We ran SCAN+rVV10 on MgZn2SnSe4 (space group I-42m) (remark: doubtful: the cell and its end members may not have kept one structure) and found that its energy of mixing from Zn3SnSe4 and Mg3SnSe4 in the I-42m structure is 14.89 meV/atom.